Compound  Symmetry  Case  Functional  Remark  Result
ErCuS$_2$  Pnma, orthorhombic  native Er interstitial (Er$_\text{i}$)  HSE06  4f levels left out  E(+3/+2) - E$_{VBM}$ 1.65 eV; E$_{CBM}$ - E(+3/+2) 1.00 eV; E(+2/+1) - E$_{VBM}$ 2.04 eV; E$_{CBM}$ - E(+2/+1) 0.62 eV
HgZn$_3$Se$_4$  Pmn2$_1$, orthorhombic  Se-on-Zn antisite defect (Se$_\text{Zn}$), 2a site (0, 0.83, 0.49), most favorable growth conditions for the defect  r2SCAN+rVV10 with HSE06 band edges  -  midgap formation energy 1.53 eV